Simulation summary

Q: What does TASK give for α-BeO (at 3 GPa)?
A: The electron effective mass is 0.61 m_e.

Q: What does GGA-PBEsol give for defect chalcopyrite ZnGa2Se4?
A: The electron effective mass is 0.13 m_e.

Task: estimate the GFN1-xTB (tight binding) result for wurtzite BAs [P6_3mc].
Answer: electron effective mass 0.51 m_e

Task: estimate the LDA result for zinc-blende AlAs [F-43m] (-2% uniaxial strain along [111]).
Answer: electron effective mass 0.39 m_e
As measured, unstrained AlAs (F-43m) has an electron mass of 0.34 m_e (300 K, density-of-states, per valley).

Task: estimate the GGA-PBEsol result for BAlP2 [P-4m2].
Answer: electron effective mass 0.34 m_e

Q: What does mBJ give for ZnGeN2 [R-3m]?
A: The electron effective mass is 0.37 m_e.

Q: What does LDA give for ordered In0.5Sc0.5N [R3m]?
A: The electron effective mass is 0.21 m_e.

Task: estimate the GGA-PBE result for rock-salt LiCl [Fm-3m].
Answer: electron effective mass 0.47 m_e

Q: What does GGA-PBEsol give for AlBN2 [R3m] (+3% biaxial strain in the (0001) plane)?
A: The electron effective mass is 0.40 m_e.

Q: What does GLLB-SC give for Ruddlesden-Popper Ba2SnO4 (-0.8% uniaxial strain along [001])?
A: The electron effective mass is 0.45 m_e.

Task: estimate the LDA result for α-B [R-3m] (-2.4% biaxial strain in the (10-10) plane).
Answer: electron effective mass 2.52 m_e
Experiment gives unstrained B (β-rhombohedral, R-3m) an electron mass of 4.5 m_e.

Task: estimate the GGA-PBE result for ordered Mg0.75Cd0.25Te [Cm].
Answer: electron effective mass 0.15 m_e

Q: What does LDA give for ordered AlP0.5Sb0.5 [P-4m2] (+1.5% uniaxial strain along [001], other dimensions held) (remark: doubtful)?
A: The electron effective mass is 0.26 m_e.

Q: What does r²SCAN give for Ga2AlN3 [P3m1] (+2% biaxial strain in the (0001) plane)?
A: The electron effective mass is 0.20 m_e.

Task: estimate the GGA-PBEsol result for nitratine (NaNO3) [R-3c].
Answer: electron effective mass 2.47 m_e

Q: What does LAK give for CuAu-ordered Ga0.5Al0.5N [P-4m2] (+2.4% biaxial strain in the (001) plane, other dimensions held)?
A: The electron effective mass is 0.25 m_e.